amorphous Al2O3 with 7.2 F per nm², surface Al atom (bonded to 3 O and F; 1.7 Å below the adsorbate-free surface's top heavy atom) beside reacted InMe3 (split into C2H6In (on F) and CH3 (on Al)), coverage 0.90 per nm² by PBEsol ΔSCF on r2SCAN+rVV10 geometries (remark: its lab check passed, but had no case like this; one small patch, and a learned potential made the glass; the surface is metastable, as it has a lower form; other products may be lower) => ΔBE(Al 2p3/2) vs. the substrate peak -0.61 eV